Simulation summary

crystal & symmetry & case & theory & result \\
\hline
rhombohedral ordered Ge$_{2.5}$Si$_{0.5}$N$_4$ & R$\bar{3}$m, No. 166 & -0.8% (0001) biaxial strain & PET-OMat-S (machine-learned potential) & strain-induced change in total energy 2.342 meV/atom; half-trace of the in-plane stress tensor (compression negative) -4.738 GPa \\
h-barium metatitanate & - & ε_[0001] = +2%, uniaxial & rigid-ion Morse (force field) & strain-induced change in total energy 4.630 meV/atom; applied uniaxial stress (σ > 0 for tension) 5.544 GPa \\
orthorhombic InAlAsSb & Pmm2, No. 25 & +1.5% (100) biaxial strain & GGA-PBE & strain-induced change in total energy 2.984 meV/atom; half-trace of the in-plane stress tensor (compression negative) 1.301 GPa \\
hcp Ru & P63/mmc & +3.38% shear strain between [0001] and [1-100] & EAM (force field) & strain-induced change in total energy 9.673 meV/atom; shearing stress (τ) 6.813 GPa \\